Computed values

Task: estimate the HSE result for K2AgAuS2 in Ama2 (remark: doubtful: it includes the strain energy of another functional's geometry).
Answer: E_rel (reference: P-6m2 ordering, 0% unlike pairs) -0.777 meV per atom